Simulation summary

monoclinic Hg2CrO4 [C2/c, monoclinic] / rev-vdW-DF2 / mean electron mass: 0.74 electron masses